Calculated properties

Task: estimate the PBEsol result for HfSnSi2O8 (Pm) (+3% biaxial strain in the (001) plane).
Answer: cell length a 4.581 Å, unit cell dimension b 3.054 Å, lattice parameter c 8.823 Å, mass density 6.475 g cm⁻³, average nearest-neighbor distance 1.869 Å and shortest Si–neighbor distance in the first coordination shell 1.749 Å